Computed values

r2SCAN+rVV10 predicts that the band of the symmetric C-H stretch of CH3 bonded to Si (the higher in wavenumber of 2 such; one mode per cell) at the reacting site after the step O-H* + O-SiMe2(NMe2)* → (O)2SiMe2* + HNMe2 (earlier: SiMe2(NMe2)2 binds at O-H and loses NMe2 as HNMe2) on amorphous InGaZnO4 with 6.9 OH/nm² (simulation cell of 1.2 nm²) (remark: not checked against measurements; one small patch, and a learned potential made the glass; the product may have lower forms) has an infrared intensity (per cell, field normal to the surface) of 4.3 km/mol.
r2SCAN predicts that cleavage along the (001) plane of Cu3Sn (No. 59) (D0ₐ-type (b < c < a), symmetric Sn termination, cut across a 1.51 Å interplanar gap) has a rigid separation energy (at a rigid opening of 0.15 Å) of 0.052 J/m², a rigid separation energy (at a rigid opening of 0.3 Å) of 0.184 J/m², a rigid separation energy (at a rigid opening of 0.45 Å) of 0.350 J/m², a rigid separation energy (at a rigid opening of 0.51 Å) of 0.420 J/m², a rigid separation energy (at a rigid opening of 0.6 Å) of 0.525 J/m² and a rigid separation energy (at a rigid opening of 0.8 Å) of 0.752 J/m².
HSE06 on r2SCAN geometries gives a Ga atom (bonded to 4 O; to 5 O without the defect; 3.86 Å from the defect) at interstitial H (charge -1; as a hydroxyl; nearest metals Ga at 2.4 Å, Ga at 2.5 Å, Ga at 2.8 Å, Ga at 3.0 Å and Ga at 3.2 Å) in non-crystalline Ga-Zn oxide of metal composition Ga:Zn = 5:1 (remark: such values missed their lab check; a learned potential made the glass; metals trap two of the electrons; includes a lasting rearrangement of the glass) a quadrupole coupling C_Q of ⁷¹Ga of 39.1 MHz.
r2SCAN ΔSCF on r2SCAN+rVV10 geometries gives a Cl atom (in Cl3Nb; bonded to Nb; Cl-Nb 2.33 Å) of reacted NbCl5 (split into Cl3Nb (on Al and Ru) and 2 × Cl (on Al and Ru)) on clean RuAl(110) (coverage 1.00 × 10¹⁴ cm⁻²) (remark: not checked against measurements; other products may be lower) a core-level Cl 2p3/2 binding-energy shift (relative to Cl bonded to Nb in gaseous NbCl5, a mean over 5 such atoms, after adding the adsorbate-free surface's work function) of -2.45 eV, an initial-state part of the Cl 2p3/2 shift (relative to Cl bonded to Nb in gaseous NbCl5, a mean over 5 such atoms, after adding the adsorbate-free surface's work function) of -0.27 eV and a final-state (screening) part of the Cl 2p3/2 shift (relative to Cl bonded to Nb in gaseous NbCl5, a mean over 5 such atoms, after adding the adsorbate-free surface's work function) of -2.18 eV.
r2SCAN+rVV10//rev-vdW-DF2 gives the elementary step PtF5* + * → PtF4* + F* on Pt(111) (remark: this method puts whole depositions too far uphill) a reaction energy (each species adsorbed separately) of -0.53 eV.
PBEsol on HSE06 geometries gives Cl on O's site next to Nb on Zr's site in monoclinic ZrO2 (P21/c) (charge 0, spin 1, on the O site with 3 Zr at a mean 2.09 Å, about C1 symmetry, nucleus: Nb with 6 O at 2.11 to 2.24 Å and 1 Cl at 2.36 Å, part of the defect and with the most spin) (remark: not checked against measurements) a quadrupole coupling eQVzz/h of ⁹³Nb of 39.9 MHz.
r2SCAN gives an O atom (bonded to 3 In; 3.41 Å from the defect) at an O vacancy (charge 0; the missing O was bonded to 2 In and 2 Zn; nearest metals Zn at 1.8 Å, In at 1.9 Å, Zn at 2.1 Å, In at 2.4 Å and Ga at 3.4 Å) in amorphous In-Ga-Zn-O (In:Ga:Zn = 4:2:3) (remark: not checked against measurements; a learned potential made the glass; with the core hole its sign may differ) an initial-state O 1s binding-energy shift (relative to its element's mean in the defect-free film) of -0.08 eV and an initial-state O 1s binding-energy shift (relative to the same atom without the defect) of 0.09 eV.
PBE0-D3(BJ)//ωB97X-D3(BJ) gives the reactant complex of the gas-phase abstraction Pt(CH3)2(CO)2 + CH3 → Pt(CH2)(CH3)(CO)2 + CH4 (doublet) (remark: not checked against measurements) an enthalpy at 298 K relative to the separated reactants of -21.7 kJ/mol.
harmonic transition-state theory on rev-vdW-DF2 predicts that the reaction TiCpCl3* + SiI3* → TiCpCl2* + SiClI3* on Si/Ti-terminated C54-TiSi2(131) (axes a < b < c) (remark: this method missed its lab check on barriers; only an estimate, as no saddle converged; a reactant or product has no intact minimum) has a log10 of the forward rate constant in s⁻¹ (200 °C, per site at unit coverages) of -5.5, a log10 of the forward rate constant in s⁻¹ (300 °C, per site at unit coverages) of -2.4 and a log10 of the forward rate constant in s⁻¹ (400 °C, per site at unit coverages) of -0.2.
HSE06 predicts that the nitrogen–barium complex (N_{O}–Ba_{Hf}) in monoclinic HfO2 (charge +2, spin 1/2, on the O site with 3 Hf at a mean 2.08 Å, about C1 symmetry, nucleus: Hf with 7 O at 2.06 to 2.23 Å and 1 N at 2.67 Å, 2.67 Å from the atom with the most spin) has a net spin on the atom (in its Voronoi cell) of 0.013 electrons, a net p spin on the atom (in its PAW sphere) of 0.001 electrons and a net d spin on the atom (in its PAW sphere) of 0.012 electrons.
ωB97X-D3(BJ) gives the reactant complex of the gas-phase ligand exchange CoCp2 + Al(CH3)3 → Co(CH3)Cp + Al(CH3)2Cp (doublet) a Co-C distance (bond that the reaction breaks) of 2.08 Å, a Co-C Mayer bond order (bond that the reaction breaks) of 2.09, a Al-C distance (bond that the reaction breaks) of 1.97 Å, a Al-C Mayer bond order (bond that the reaction breaks) of 1.06, a Co-C distance (bond that the reaction forms) of 4.98 Å and a Co-C Mayer bond order (bond that the reaction forms) of 0.00.
r2SCAN+rVV10 gives tetragonal (P42/nmc) Hf0.25Zr0.75O2:Y with Y at a cation-site fraction of 12.5% and compensating V_O at an O-site fraction of 3.12% (zero stress, one Zr21Hf7Y4O62 special quasirandom structure (SQS)) a mean Bader charge of Y of 2.27 e.
r2SCAN on HSE06 geometries predicts that platinum incorporated on the gallium sublattice (Pt_{Ga}) in AsGa (charge +1, spin 1, about Cs symmetry, nucleus: As with 1 Pt at 2.44 Å and 3 Ga at 2.47 to 2.48 Å, 2.44 Å from the atom with the most spin) (remark: the ground state is unsure; sensitive to the k-mesh) has a quadrupole coupling eQVzz/h of ⁷⁵As of 26.8 MHz and a net spin on the atom (in its Voronoi cell) of 0.239 electrons.
HSE06 on r2SCAN+rVV10 geometries predicts that rock salt AlN with Sr on 4.17% of the cation sites and Hf on 4.17% of the cation sites (stress-free, one quasi-random Al44Sr2Hf2N48 cell) (remark: the same calculation in r2SCAN+rVV10 missed its lab check) has an energy relative to the wurtzite phase of 352.6 meV per formula unit.
r2SCAN+rVV10 gives a C atom (in C5HCuF6O2; bonded to 3 F and C; one of 2 alike) of the adsorbed product of the step Si-H* + Cu(hfac)2 → Si-Cu(hfac)* + Hhfac on Si(100)-(2×1), with one H on each dimer atom (coverage 0.85 per nm²) (remark: the product may have lower forms) a bond length C-F of 1.34 Å, a bond length C-C of 1.54 Å and a height above the adsorbate-free surface's top heavy atom of 4.8 Å.
r2SCAN predicts that an In atom (neighbours O at 2.11, 2.15, 2.19, 2.19 and 2.26 Å; H at 1.88 Å; nearest metal Ga at 3.05 Å; 1.88 Å from the defect) at an O vacancy holding one H (charge -1; as H on metal; the missing O was bonded to 4 In; nearest metals In at 2.1 Å, In at 2.2 Å, In at 2.3 Å, In at 2.4 Å and Ga at 2.7 Å) in non-crystalline In-Ga oxide of metal composition In:Ga = 2:1 (remark: such values missed their lab check, which had only other elements; a learned potential made the glass; it may ionize in a larger cell; metals trap two of the electrons, and in HSE06 such forms are almost never as stable as charge +1) has a quadrupole coupling C_Q of ¹¹⁵In of -77 MHz and a field-gradient asymmetry η of 0.16.